Relaxed structures from a DFT study of N on O's site near the interface of amorphous SiO2 on amorphous InGaZnO4

They can include metastable forms and reference structures, such as a clean host or a free molecule. Learned potentials proposed many of the starting structures, and made any amorphous part.

A periodic cell (Ga20In20NO149Si35Zn20, charge +3), relaxed in r2SCAN:
245
Lattice="11 0 0 0 11 0 0 0 26.3236" pbc="T T T"
O 6.864 4.53 0.001
O 7.748 10.078 0.113
Si 9.421 10.111 0.058
O 4.703 10.279 0.189
O 6.771 1.892 0.467
Zn 0.54 5.739 0.463
O 1.648 7.411 0.512
O 9.959 0.573 0.569
Zn 8.795 2.143 0.598
O 4.626 3.708 0.648
Ga 6.299 0.144 0.696
O 2.012 2.405 0.662
O 1.955 10.314 0.708
In 5.461 5.815 0.967
O 9.649 5.995 0.981
O 6.777 7.468 1.101
O 10.092 9.022 1.065
In 0.878 0.865 1.574
Ga 1.006 8.691 1.836
Zn 2.969 3.673 1.923
In 8.759 7.56 1.887
O 9.114 3.272 2.111
O 1.134 4.748 2.12
O 6.143 10.857 2.468
Zn 4.614 9.56 2.612
O 4.357 5.559 2.682
Ga 10.73 3.704 2.812
O 2.718 8.607 2.778
O 6.085 2.966 3.129
O 10.975 7.537 3.054
O 0.64 10.295 3.1
O 0.514 2.085 3.224
O 3.603 0.082 3.358
Zn 7.916 2.624 3.445
O 3.409 2.967 3.645
Zn 3.701 7.144 3.642
O 8.233 8.596 3.616
Zn 0.879 5.97 3.745
Ga 5.512 4.584 3.777
Zn 7.516 10.365 3.759
O 7.031 5.695 3.88
In 5.096 1.349 3.955
Ga 2.267 10.069 4.029
O 8.631 0.939 4.122
O 5.163 8.368 4.163
O 10.414 4.632 4.439
In 10.687 0.707 4.623
Zn 6.863 7.495 4.721
In 10.02 8.265 4.785
O 2.43 6.276 4.854
Ga 2.61 2.281 5.107
O 6.316 0.024 5.224
In 8.424 5.04 5.338
O 1.743 0.68 5.388
O 7.367 3.232 5.543
O 4.866 4.765 5.513
O 2.496 9.146 5.602
Zn 5.133 9.489 5.795
O 10.203 10.024 5.783
O 4.291 1.969 5.944
O 8.645 7.039 5.859
Ga 3.145 5.05 6.082
O 0.24 7.128 6.142
In 7.979 1.256 6.218
O 10.165 1.988 6.222
Zn 10.931 3.783 6.221
O 1.936 3.63 6.298
Ga 1.973 7.606 6.445
Ga 5.7 3.556 6.712
O 6.213 8.038 6.774
In 2.068 10.559 7.201
O 9.515 4.83 7.255
O 3.148 6.416 7.345
O 4.27 10.214 7.418
O 6.256 1.869 7.494
Ga 10.021 6.696 7.481
Ga 4.609 1.035 7.604
O 6.655 4.968 7.633
Zn 5.32 6.535 7.745
Zn 9.937 9.984 7.701
Ga 7.492 8.794 7.849
O 7.944 10.672 7.781
O 4.161 3.981 7.991
Zn 10.544 1.778 8.182
O 1.736 8.642 8.163
O 2.856 1.351 8.319
O 9.22 8.213 8.268
O 0.384 0.046 8.386
O 8.661 2.23 8.39
Ga 2.531 3.184 8.451
Ga 8.05 4.021 8.487
O 0.695 3.305 8.766
O 0.367 6.208 8.825
Ga 7.126 1.159 9.091
O 4.454 7.524 9.295
In 2.298 6.957 9.392
O 5.216 0.642 9.537
In 4.802 9.573 9.51
O 6.801 8.831 9.579
Ga 10.844 4.671 9.672
O 6.74 3.135 9.76
Zn 0.951 9.588 9.828
Zn 5.047 4.058 9.865
O 8.982 4.878 9.887
O 3.257 3.208 10.34
O 2.942 10.068 10.527
In 3.178 1.135 10.584
O 10.236 10.098 10.62
O 7.797 0.538 10.757
O 6.163 5.654 10.831
In 8.325 9.38 10.832
O 3.33 5.891 10.985
Ga 4.879 6.908 11.027
O 1.34 8.025 11.059
Ga 7.949 5.68 11.236
O 9.818 2.448 11.326
Ga 10.447 0.738 11.407
In 7.77 2.551 11.438
O 0.546 4.903 11.392
O 1.231 1.194 11.515
O 8.875 7.219 11.658
Zn 2.467 4.352 11.761
O 4.914 8.543 11.913
In 0.024 6.897 12.169
In 2.765 9.123 12.493
O 5.953 2.589 12.551
Zn 10.336 3.855 12.606
O 8.111 4.363 12.557
O 3.669 0.99 12.734
O 7.618 9.448 12.819
O 9.934 0.085 13.177
Si 5.069 1.485 13.373
Zn 7.952 0.235 13.495
In 1.615 1.452 13.541
O 2.562 3.41 13.491
Ga 5.811 9.178 13.459
O 5.987 0.193 13.632
O 1.895 6.448 13.566
N 2.868 7.148 13.591
Zn 8.544 7.873 13.582
O 10.455 8.428 13.561
O 10.289 5.557 13.681
O 1.347 10.341 13.773
Si 10.778 9.94 14.01
O 10.88 2.606 14.088
In 6.887 3.713 14.186
O 8.199 2.02 14.264
O 6.639 7.65 14.284
O 4.213 9.362 14.459
O 4.78 2.526 14.687
Si 3.337 3.343 14.912
Si 9.582 2.481 15.044
Si 9.806 5.463 15.205
O 6.292 5.2 15.328
O 8.613 6.578 15.416
O 9.096 3.998 15.463
Si 6.94 6.644 15.525
O 10.261 10.044 15.543
O 3.438 4.803 15.566
O 2.471 2.229 15.797
Si 4.176 9.834 16.009
O 0.048 5.595 16.195
O 9.889 1.532 16.292
O 2.851 10.734 16.304
O 5.503 10.716 16.284
O 8.001 10.773 16.672
Si 9.6 10.975 16.682
O 6.514 7.294 16.925
Si 2.64 1.143 17.071
O 4.22 8.636 17.074
Si 3.582 4.962 17.198
Si 6.598 0.2 17.354
O 6.444 1.815 17.522
O 4.616 3.77 17.481
O 2.066 4.783 17.746
Si 0.564 5.413 17.712
O 4.255 6.25 17.848
Si 5.178 7.566 17.81
O 1.315 1.21 17.953
O 3.898 1.41 18.039
O 10.236 10.651 18.113
Si 5.126 2.457 18.227
O 0.591 6.916 18.303
O 10.548 4.448 18.514
O 6.412 10.555 18.815
Si 0.139 0.708 18.956
O 10.164 1.944 19.314
O 5.727 8.072 19.251
O 2.615 8.03 19.645
O 5.451 2.846 19.747
Si 1.151 7.34 19.749
Si 10.35 3.471 19.798
Si 5.829 9.559 19.944
O 0.741 10.994 20.255
O 3.168 4.027 20.396
O 4.304 9.892 20.382
O 0.164 8.406 20.457
O 1.302 5.991 20.618
O 0.685 3.473 20.699
O 9.068 3.954 20.67
Si 4.703 3.783 20.831
Si 3.338 8.721 20.933
O 5.357 5.264 20.958
Si 1.804 4.543 21.098
Si 0.688 9.726 21.259
O 6.687 9.689 21.296
O 4.111 7.562 21.763
O 2.177 9.408 21.823
Si 5.106 6.349 22.14
O 4.789 3.007 22.237
Si 8.767 3.917 22.26
O 6.55 6.97 22.472
O 10.735 10.037 22.496
O 7.415 3.095 22.578
O 2.02 4.65 22.685
O 6.014 0.814 22.829
Si 6.699 10.349 22.8
O 8.629 5.417 22.916
O 8.978 8.089 22.876
O 10.089 3.315 22.971
Si 6.032 2.399 23.077
O 8.266 10.63 23.119
Si 7.969 6.876 23.207
Si 9.46 9.581 23.34
O 4.464 5.526 23.41
Si 2.997 4.995 23.91
O 6.033 9.394 23.905
Si 10.557 3.361 24.52
O 5.743 2.766 24.624
O 0.74 2.272 24.719
O 2.408 6.269 24.736
O 2.999 3.63 24.806
O 7.715 6.886 24.823
O 9.87 9.654 24.904
O 2.985 0.85 25.12
O 10.904 4.851 25.11
O 2.908 9.019 25.058
O 9.143 3.09 25.318
Si 2.237 2.303 25.368
In 6.283 8.382 25.613
In 8.733 5.201 25.677
Si 2.838 7.51 25.69
Si 3.141 10.41 25.897
O 4.399 7.237 26.149
Si 5.93 3.184 26.167

A periodic cell (Ga20In20NO149Si35Zn20, charge +5), relaxed in HSE06:
245
Lattice="11 0 0 0 11 0 0 0 26.3236" pbc="T T T"
Si 9.361 10.239 0.017
O 7.693 10.123 0.181
Zn 0.583 5.854 0.306
O 4.587 10.44 0.358
O 9.853 0.7 0.543
O 6.707 1.979 0.522
O 1.688 7.549 0.528
O 1.844 10.462 0.65
Ga 6.264 0.235 0.735
Zn 8.705 2.285 0.676
O 2.067 2.488 0.701
O 4.606 3.81 0.681
In 5.417 5.827 0.896
O 9.696 6.095 0.877
O 10.126 9.181 0.994
O 6.825 7.46 1.266
In 0.763 1.036 1.494
Ga 0.965 8.915 1.768
In 8.976 7.663 1.85
Zn 2.806 3.807 2.001
O 1.043 4.887 2.012
O 8.975 3.454 2.157
Zn 4.394 9.878 2.451
O 6.13 10.938 2.518
O 4.439 5.827 2.705
O 2.629 8.893 2.732
Ga 10.621 3.885 2.79
O 0.568 10.529 3.049
O 0.416 2.253 3.139
O 10.868 7.787 3.087
O 5.866 3.06 3.258
O 3.51 0.425 3.416
Zn 6.52 7.555 3.417
Zn 3.534 7.368 3.514
Zn 7.803 2.972 3.572
Zn 0.736 6.137 3.581
O 8.206 8.634 3.555
Zn 7.592 10.465 3.751
Ga 5.362 4.705 3.864
O 3.036 3.747 3.96
O 6.953 5.758 3.982
O 5.023 8.583 3.996
Ga 2.169 10.315 4.013
O 8.53 1.141 4.104
In 5.249 1.291 4.073
O 10.405 4.865 4.368
In 10.593 0.868 4.547
O 2.263 6.524 4.731
In 9.833 8.371 4.914
Ga 2.572 2.409 5.107
O 6.392 0.007 5.289
O 1.658 0.853 5.35
O 2.114 9.28 5.523
O 7.292 3.365 5.556
O 4.809 4.996 5.642
Ga 2.942 5.087 5.668
Zn 5.267 9.418 5.748
In 7.909 5.431 5.793
O 9.957 10.217 5.764
O 4.287 2.121 5.885
Zn 10.767 3.984 6.06
In 7.996 1.371 6.215
O 10.161 2.144 6.161
O 0.042 7.29 6.259
Ga 1.833 7.681 6.348
O 1.905 3.709 6.408
O 8.384 7.437 6.362
Ga 5.607 3.58 6.725
O 4.085 10.322 7.133
In 1.935 10.673 7.125
O 9.441 4.987 7.246
O 2.906 6.386 7.217
O 5.739 8.176 7.246
Ga 4.577 1.057 7.535
O 6.219 1.886 7.465
O 6.712 4.962 7.608
Zn 4.934 6.338 7.619
Ga 9.97 6.806 7.696
Zn 9.785 10.078 7.735
Ga 7.483 8.542 7.791
O 7.787 10.5 7.818
Zn 10.595 1.88 8.095
O 4.258 4.088 8.12
O 1.762 8.735 8.14
O 0.312 0.091 8.343
O 2.886 1.452 8.306
O 8.633 2.134 8.268
Ga 2.564 3.295 8.348
Ga 8.041 3.92 8.519
O 9.2 8.302 8.624
O 0.757 3.309 8.824
Ga 7.092 0.971 9.006
O 0.308 6.24 8.961
In 4.681 9.405 9.011
In 2.18 7.056 9.284
O 5.212 0.442 9.355
O 4.247 7.284 9.447
Ga 10.903 4.619 9.739
O 6.674 8.519 9.733
O 6.807 3.052 9.778
Zn 1.056 9.665 9.85
O 9.05 4.733 9.886
Zn 5.153 4 9.96
O 3.36 3.248 10.437
O 3.023 10.015 10.409
In 3.29 1.11 10.549
O 7.819 0.394 10.626
In 8.413 9.279 10.719
O 10.357 10.014 10.68
O 6.276 5.659 10.822
Ga 5.564 7.31 10.778
O 1.544 7.914 11.173
O 9.897 2.298 11.327
Ga 8.06 5.523 11.274
In 7.852 2.35 11.41
O 0.676 4.841 11.414
Ga 10.592 0.631 11.485
O 1.376 1.086 11.558
O 8.977 7.068 11.678
Zn 2.516 4.181 11.938
O 5.005 8.56 11.991
O 3.658 5.931 12.166
In 0.102 6.809 12.223
In 2.994 9.11 12.445
O 8.199 4.176 12.525
O 6.07 2.409 12.551
Zn 10.417 3.719 12.614
O 3.819 0.8 12.692
O 7.732 9.362 12.736
N 3.042 6.709 12.937
O 10.098 10.956 13.241
Si 5.182 1.33 13.391
O 2.09 6.24 13.532
Ga 5.918 9.143 13.511
Zn 8.101 0.062 13.598
In 1.734 1.269 13.6
O 2.666 3.162 13.582
Zn 8.613 7.803 13.571
O 10.54 8.292 13.611
O 6.111 0.062 13.732
O 10.397 5.423 13.671
O 1.497 10.128 13.727
O 10.986 2.461 14.079
Si 10.918 9.786 14.057
O 8.311 1.891 14.232
In 6.994 3.57 14.176
O 6.748 7.683 14.378
O 4.205 9.238 14.418
O 4.9 2.37 14.694
Si 9.682 2.357 15.029
Si 3.451 3.14 15.002
O 6.339 5.145 15.139
Si 9.88 5.344 15.188
O 9.171 3.873 15.416
O 8.68 6.447 15.355
Si 7.018 6.54 15.507
O 3.472 4.636 15.587
O 10.415 9.946 15.59
O 2.601 1.978 15.832
Si 4.198 9.618 16.014
O 0.086 5.485 16.203
O 9.961 1.422 16.285
O 5.53 10.489 16.314
O 2.882 10.492 16.394
O 8.051 10.681 16.578
Si 9.657 10.873 16.686
O 6.62 7.053 16.965
O 4.297 8.331 16.957
Si 2.691 0.917 17.142
Si 3.596 4.804 17.225
Si 6.649 0.037 17.334
O 4.53 3.513 17.444
O 6.433 1.641 17.543
Si 0.576 5.36 17.733
O 2.078 4.735 17.766
Si 5.265 7.353 17.809
O 4.379 6.014 17.902
O 1.335 1.057 17.959
O 3.932 1.173 18.132
O 10.2 10.6 18.159
Si 5.117 2.274 18.265
O 0.57 6.877 18.277
O 10.56 4.419 18.557
O 6.564 10.378 18.794
Si 0.133 0.654 18.978
O 5.766 7.948 19.229
O 10.206 1.926 19.316
O 2.6 7.987 19.577
O 5.426 2.786 19.75
Si 1.136 7.311 19.716
Si 10.358 3.443 19.837
Si 5.864 9.444 19.905
O 4.324 9.819 20.233
O 0.713 10.971 20.296
O 3.159 4.003 20.438
O 0.173 8.379 20.449
O 1.296 5.969 20.584
O 9.062 3.912 20.704
O 0.673 3.465 20.767
Si 4.697 3.74 20.835
Si 3.353 8.681 20.837
O 5.377 5.208 20.964
Si 1.796 4.545 21.117
O 6.609 9.61 21.319
Si 0.718 9.681 21.261
O 4.135 7.535 21.677
O 2.228 9.377 21.763
Si 5.115 6.333 22.099
O 4.781 2.979 22.248
Si 8.748 3.894 22.288
O 6.55 6.957 22.461
O 10.813 9.948 22.548
O 7.398 3.085 22.632
O 2.005 4.737 22.703
O 6.016 0.795 22.849
Si 6.708 10.336 22.779
O 8.978 8.072 22.896
O 8.296 10.631 22.945
O 10.058 3.282 23.009
O 8.604 5.395 22.972
Si 6.013 2.377 23.093
Si 7.956 6.873 23.204
Si 9.455 9.584 23.287
O 4.46 5.572 23.401
Si 2.992 5.085 23.908
O 6.134 9.436 23.985
Si 10.556 3.41 24.535
O 5.691 2.74 24.646
O 0.743 2.342 24.805
O 2.99 3.741 24.834
O 2.454 6.364 24.781
O 7.692 6.913 24.834
O 9.746 9.75 24.874
O 10.901 4.925 25.03
O 2.998 0.965 25.121
O 2.946 9.138 25.08
Si 2.256 2.41 25.394
O 9.17 3.171 25.388
In 8.729 5.24 25.641
Si 2.878 7.631 25.704
In 6.383 8.391 25.663
Si 3.09 10.539 25.905
Si 5.879 3.241 26.156
O 4.451 7.367 26.178
O 6.828 4.583 26.26

A periodic cell (Ga20In20NO149Si35Zn20, charge +4, net moment 1 μB), relaxed in HSE06:
245
Lattice="11 0 0 0 11 0 0 0 26.3236" pbc="T T T"
Si 9.398 10.177 0.023
O 7.73 10.071 0.163
Zn 0.603 5.77 0.332
O 4.643 10.351 0.315
O 9.903 0.637 0.542
O 6.748 1.909 0.474
O 1.707 7.469 0.522
O 2.037 2.412 0.634
O 4.64 3.736 0.647
Ga 6.298 0.174 0.741
Zn 8.75 2.223 0.66
O 1.9 10.379 0.658
O 9.71 6.026 0.848
In 5.473 5.771 0.926
O 10.156 9.114 0.996
O 6.84 7.412 1.235
In 0.814 0.936 1.516
In 8.973 7.596 1.809
Ga 1.008 8.805 1.79
Zn 2.855 3.709 1.905
O 1.09 4.798 2.019
O 9.031 3.355 2.16
Zn 4.463 9.748 2.478
O 6.167 10.845 2.509
O 4.351 5.697 2.633
O 2.668 8.778 2.748
Ga 10.677 3.791 2.788
O 10.93 7.655 3.036
O 0.619 10.423 3.067
O 0.466 2.158 3.151
O 5.951 2.914 3.222
O 3.557 0.306 3.358
Zn 3.593 7.258 3.535
Zn 6.573 7.439 3.534
O 8.23 8.561 3.511
Zn 7.846 2.877 3.577
Zn 0.825 6.032 3.647
O 3.29 3.437 3.769
Ga 5.179 4.481 3.789
Zn 7.599 10.383 3.777
O 6.844 5.588 3.896
O 5.066 8.489 4.021
Ga 2.232 10.237 4.015
O 8.569 1.042 4.143
In 5.242 1.209 4.074
O 10.463 4.764 4.36
In 10.644 0.787 4.573
O 2.361 6.417 4.793
In 9.904 8.26 4.829
Ga 2.644 2.384 5.099
O 6.38 10.925 5.297
O 1.729 0.807 5.362
O 7.319 3.275 5.577
O 4.802 4.842 5.595
O 2.41 9.263 5.558
In 7.873 5.338 5.698
O 10.104 10.086 5.719
Zn 5.255 9.348 5.82
O 4.313 2.006 5.937
Ga 3.03 5.145 5.961
Zn 10.758 3.898 6.063
O 8.586 7.216 6.123
In 8.009 1.299 6.246
O 10.177 2.051 6.186
O 0.184 7.217 6.172
O 1.945 3.689 6.364
Ga 1.919 7.706 6.361
Ga 5.615 3.523 6.723
O 6 8.037 7.08
O 9.443 4.888 7.246
In 2.049 10.656 7.164
O 3.051 6.474 7.299
O 4.214 10.217 7.399
O 6.245 1.857 7.506
Ga 9.974 6.756 7.518
Ga 4.622 1.005 7.638
O 6.688 4.954 7.583
Zn 9.903 10.012 7.665
Zn 5.136 6.44 7.782
O 7.899 10.63 7.802
Ga 7.482 8.707 7.899
Zn 10.596 1.848 8.127
O 4.225 4.041 8.092
O 1.695 8.746 8.112
O 0.369 0.085 8.342
O 8.668 2.188 8.332
O 2.897 1.429 8.352
Ga 2.546 3.264 8.393
O 9.23 8.273 8.426
Ga 8.08 3.976 8.487
O 0.738 3.319 8.817
O 0.336 6.224 8.836
Ga 7.153 1.076 9.066
In 2.16 7.105 9.278
In 4.776 9.507 9.444
O 5.223 0.592 9.527
O 4.246 7.35 9.521
Ga 10.873 4.671 9.693
O 6.752 8.767 9.653
O 6.811 3.111 9.763
Zn 5.122 3.963 9.922
O 9.016 4.826 9.889
Zn 0.997 9.693 9.851
O 3.301 3.33 10.443
O 2.972 10.09 10.518
In 3.231 1.19 10.595
O 7.826 0.501 10.724
O 10.281 10.091 10.659
O 6.203 5.673 10.809
In 8.361 9.353 10.807
O 1.437 8.01 11.088
Ga 8.001 5.64 11.239
Ga 5.03 6.978 11.179
O 9.858 2.401 11.356
In 7.816 2.486 11.436
O 0.614 4.903 11.382
Ga 10.508 0.711 11.461
O 1.297 1.161 11.55
O 8.93 7.171 11.669
Zn 2.482 4.367 11.937
O 4.972 8.659 11.926
O 3.628 6.073 12.098
In 0.112 6.865 12.246
O 8.12 4.309 12.533
In 2.886 9.135 12.497
O 6.008 2.512 12.556
Zn 10.4 3.81 12.613
O 3.743 0.916 12.725
O 7.684 9.437 12.814
N 2.995 6.914 13.049
O 10.036 0.044 13.231
Si 5.122 1.43 13.394
O 1.936 6.357 13.448
Ga 5.871 9.215 13.495
Zn 8.037 0.176 13.575
In 1.665 1.37 13.576
O 2.601 3.277 13.562
Zn 8.57 7.836 13.567
O 10.484 8.379 13.595
O 6.046 0.154 13.713
O 10.315 5.492 13.678
O 1.433 10.221 13.736
Si 10.853 9.87 14.043
O 10.933 2.55 14.105
O 8.255 1.988 14.241
In 6.934 3.665 14.171
O 6.644 7.66 14.289
O 4.181 9.318 14.418
O 4.837 2.462 14.7
Si 9.625 2.442 15.045
Si 3.388 3.24 14.975
O 6.297 5.178 15.236
Si 9.82 5.421 15.197
O 8.617 6.532 15.358
O 9.119 3.954 15.452
Si 6.95 6.607 15.492
O 3.444 4.723 15.581
O 10.368 10.023 15.582
O 2.538 2.094 15.83
Si 4.157 9.705 16.007
O 0.032 5.573 16.207
O 9.897 1.494 16.296
O 5.506 10.544 16.316
O 2.85 10.603 16.354
O 8.018 10.725 16.603
Si 9.619 10.938 16.687
O 6.548 7.203 16.918
O 4.208 8.438 16.982
Si 2.654 1.018 17.116
Si 3.573 4.879 17.213
Si 6.616 0.098 17.34
O 6.409 1.705 17.516
O 4.527 3.61 17.457
Si 0.552 5.408 17.721
O 2.053 4.783 17.751
Si 5.203 7.453 17.791
O 4.336 6.104 17.883
O 1.309 1.124 17.957
O 3.902 1.26 18.101
O 10.187 10.644 18.148
Si 5.101 2.345 18.24
O 0.568 6.913 18.296
O 10.544 4.45 18.539
O 6.511 10.462 18.81
Si 0.12 0.689 18.974
O 5.731 8.015 19.214
O 10.182 1.951 19.322
O 2.609 8.013 19.606
O 5.434 2.813 19.734
Si 1.145 7.332 19.733
Si 10.348 3.474 19.818
Si 5.847 9.494 19.917
O 4.316 9.859 20.294
O 0.713 10.988 20.28
O 3.16 4.007 20.418
O 0.174 8.396 20.456
O 1.31 5.987 20.596
O 0.671 3.486 20.735
O 9.058 3.951 20.687
Si 4.698 3.752 20.824
O 5.364 5.227 20.95
Si 3.352 8.703 20.876
Si 1.802 4.55 21.105
O 6.633 9.612 21.312
Si 0.71 9.706 21.26
O 4.135 7.55 21.707
O 2.213 9.399 21.784
Si 5.112 6.333 22.107
O 4.789 2.973 22.226
Si 8.75 3.888 22.272
O 6.556 6.941 22.461
O 10.787 9.977 22.528
O 7.402 3.066 22.586
O 2.013 4.705 22.69
O 6.012 0.776 22.823
Si 6.706 10.317 22.789
O 8.983 8.059 22.883
O 10.06 3.262 22.973
O 8.608 5.378 22.977
O 8.288 10.614 22.991
Si 6.021 2.36 23.066
Si 7.961 6.861 23.21
Si 9.457 9.567 23.297
O 4.464 5.539 23.388
Si 3.005 5.021 23.903
O 6.123 9.401 23.974
Si 10.574 3.348 24.501
O 5.722 2.719 24.615
O 0.762 2.266 24.705
O 3.009 3.652 24.79
O 2.466 6.283 24.788
O 7.707 6.889 24.832
O 9.791 9.698 24.874
O 10.932 4.85 25.023
O 3.016 0.875 25.095
O 2.968 9.055 25.073
Si 2.259 2.32 25.339
O 9.19 3.101 25.353
In 8.752 5.184 25.608
Si 2.9 7.551 25.708
In 6.367 8.358 25.668
Si 3.13 10.456 25.899
Si 5.919 3.183 26.138
O 4.472 7.284 26.166
O 6.867 4.524 26.253

A periodic cell (Ga20In20O150Si35Zn20), relaxed in r2SCAN:
245
Lattice="11 0 0 0 11 0 0 0 26.3236" pbc="T T T"
O 7.728 10.078 0.089
Si 9.402 10.091 0.072
O 4.714 10.29 0.072
O 6.766 1.882 0.469
Zn 0.513 5.732 0.531
O 1.606 7.417 0.496
O 9.955 0.551 0.565
Zn 8.797 2.116 0.637
O 4.583 3.673 0.633
Ga 6.273 0.136 0.689
O 1.97 2.42 0.68
O 1.973 10.34 0.713
In 5.404 5.813 0.968
O 9.629 5.996 1.007
O 6.749 7.443 1.077
O 10.051 8.99 1.071
In 0.878 0.853 1.631
In 8.71 7.531 1.944
Ga 0.957 8.652 1.891
Zn 2.924 3.72 1.964
O 9.077 3.318 2.091
O 1.1 4.757 2.175
O 6.081 10.829 2.446
O 4.273 5.525 2.66
Zn 4.577 9.517 2.674
O 2.656 8.57 2.809
Ga 10.682 3.716 2.858
O 6.035 2.986 3.066
O 10.92 7.499 3.076
O 0.592 10.271 3.114
O 3.55 0.055 3.323
O 0.431 2.077 3.251
Zn 7.87 2.675 3.437
O 3.344 2.867 3.615
O 8.181 8.618 3.631
Zn 3.64 7.102 3.687
Zn 7.474 10.389 3.739
Ga 5.496 4.603 3.756
In 5.022 1.37 3.911
O 6.998 5.735 3.866
Zn 0.806 5.955 3.892
O 8.594 0.961 4.073
Ga 2.217 10.077 4.054
O 5.103 8.338 4.184
O 10.353 4.608 4.495
In 10.625 0.757 4.711
Zn 6.821 7.522 4.761
In 9.977 8.301 4.794
O 2.405 6.256 4.932
Ga 2.585 2.301 5.149
O 6.247 0.034 5.196
O 1.693 0.695 5.406
O 4.785 4.721 5.448
In 8.348 5.082 5.392
O 7.296 3.245 5.476
O 2.555 9.181 5.622
Zn 5.041 9.494 5.819
O 10.171 10.044 5.81
O 4.29 1.96 5.943
O 8.62 7.095 5.896
In 7.842 1.262 6.142
O 0.232 7.165 6.123
Ga 3.143 5.044 6.222
O 1.858 3.638 6.28
Zn 10.85 3.752 6.332
O 9.952 1.982 6.351
Ga 1.972 7.643 6.451
Ga 5.653 3.578 6.671
O 6.208 8.095 6.756
In 2.091 10.599 7.248
O 9.443 4.874 7.279
O 3.225 6.535 7.358
O 6.606 5.079 7.458
Ga 10.049 6.717 7.498
O 4.298 10.242 7.48
Ga 4.645 1.061 7.636
O 6.269 1.969 7.573
Zn 10.022 9.987 7.74
O 7.981 10.738 7.745
Zn 5.305 6.66 7.819
Ga 7.534 8.815 7.788
O 3.999 4.011 7.884
O 1.694 8.678 8.149
O 2.882 1.363 8.307
Zn 10.332 1.801 8.328
O 9.246 8.237 8.308
O 0.379 0.152 8.403
Ga 2.398 3.158 8.454
Ga 7.909 4.236 8.538
O 0.551 3.344 8.667
O 8.479 2.387 8.81
O 0.444 6.222 8.77
Ga 7.202 0.876 9.101
In 2.38 6.99 9.387
O 4.524 7.563 9.458
O 6.898 8.969 9.514
O 5.319 0.676 9.559
Ga 10.824 4.742 9.662
In 4.876 9.594 9.658
Zn 4.731 4.205 9.821
O 8.98 5.072 9.86
Zn 1.004 9.615 9.859
O 6.601 3.997 9.966
O 3.056 3.17 10.312
O 2.935 10.114 10.472
O 10.23 10.075 10.523
In 3.144 1.152 10.577
O 3.583 5.607 10.635
In 8.492 9.031 10.792
O 7.843 0.578 10.884
In 7.781 2.705 11.102
O 1.46 8.069 11.081
Ga 10.404 0.702 11.347
O 9.845 2.427 11.285
Ga 7.953 5.739 11.31
O 0.539 4.87 11.354
Ga 4.731 6.949 11.359
O 1.206 1.08 11.494
O 9.124 7.164 11.718
O 6.347 6.329 11.808
Zn 2.477 4.528 11.865
O 4.939 8.872 11.855
In 0.314 6.833 12.319
O 5.989 2.564 12.434
O 8.258 4.307 12.49
In 2.864 9.207 12.5
Zn 10.34 3.819 12.564
O 3.701 0.958 12.703
O 7.698 9.403 12.714
O 3.395 7.152 12.872
Zn 7.966 0.334 13.015
O 10.002 0.034 13.133
O 2.292 6.205 13.069
Si 5.12 1.477 13.292
Ga 5.899 9.255 13.416
In 1.591 1.429 13.477
O 2.56 3.329 13.51
O 6.054 0.201 13.584
Zn 8.61 7.885 13.571
O 10.553 8.379 13.627
O 10.443 5.478 13.722
O 1.419 10.291 13.776
In 6.925 3.729 14.003
Si 10.83 9.914 13.994
O 10.877 2.553 14.089
O 8.188 1.975 14.204
O 4.21 9.4 14.415
O 6.723 7.889 14.488
O 4.834 2.51 14.62
Si 3.381 3.275 14.895
Si 9.543 2.432 14.995
O 6.314 5.248 15.126
Si 9.84 5.399 15.189
O 9.091 3.959 15.438
O 8.659 6.537 15.353
Si 6.985 6.648 15.488
O 10.325 10.068 15.533
O 3.476 4.726 15.582
O 2.564 2.173 15.842
Si 4.219 9.814 15.972
O 0.037 5.532 16.237
O 5.503 10.763 16.248
O 9.838 1.532 16.298
O 2.881 10.649 16.398
O 8.019 10.704 16.71
Si 9.606 10.964 16.652
O 6.596 7.07 17
O 4.383 8.586 16.995
Si 2.69 1.094 17.096
Si 3.598 4.915 17.198
Si 6.611 0.178 17.327
O 4.666 3.766 17.547
O 6.486 1.789 17.559
Si 0.58 5.356 17.726
O 2.083 4.732 17.763
O 4.22 6.237 17.842
Si 5.245 7.481 17.786
O 1.358 1.185 17.978
O 3.935 1.383 18.084
O 10.262 10.626 18.083
Si 5.163 2.428 18.252
O 0.596 6.865 18.312
O 10.572 4.404 18.556
O 6.383 10.508 18.778
Si 0.163 0.662 18.938
O 5.741 8.017 19.245
O 10.189 1.889 19.329
O 2.611 8.003 19.637
Si 1.158 7.294 19.749
O 5.477 2.798 19.785
Si 10.359 3.413 19.818
Si 5.834 9.513 19.913
O 0.743 10.933 20.245
O 3.166 3.961 20.404
O 4.314 9.844 20.378
O 0.168 8.348 20.474
O 1.325 5.946 20.613
O 0.681 3.428 20.74
O 9.057 3.875 20.67
Si 4.702 3.734 20.847
Si 3.341 8.681 20.926
O 5.341 5.222 20.971
Si 1.811 4.497 21.107
Si 0.691 9.678 21.26
O 6.706 9.673 21.256
O 4.098 7.516 21.756
O 2.184 9.371 21.819
Si 5.101 6.313 22.151
O 4.772 2.969 22.258
Si 8.752 3.897 22.261
O 6.541 6.944 22.457
O 10.747 9.992 22.502
O 7.394 3.087 22.593
O 2.027 4.632 22.686
O 6.025 0.786 22.806
O 8.627 5.42 22.832
Si 6.716 10.322 22.766
O 8.963 8.075 22.871
O 10.066 3.31 22.991
Si 6.021 2.366 23.094
O 8.284 10.62 23.075
Si 7.96 6.852 23.203
Si 9.458 9.558 23.345
O 4.458 5.503 23.424
Si 2.976 5.005 23.926
O 6.068 9.343 23.851
Si 10.529 3.365 24.547
O 5.722 2.713 24.635
O 0.721 2.281 24.716
O 2.377 6.308 24.686
O 2.962 3.654 24.83
O 7.704 6.845 24.809
O 9.852 9.64 24.906
O 2.86 9.039 25.039
O 2.957 0.876 25.107
O 10.879 4.851 25.132
O 9.119 3.075 25.336
Si 2.205 2.318 25.396
In 6.253 8.388 25.616
In 8.699 5.179 25.747
Si 2.792 7.531 25.68
Si 3.124 10.43 25.883
O 4.353 7.242 26.126
Si 5.899 3.16 26.181
O 6.809 4.524 26.299
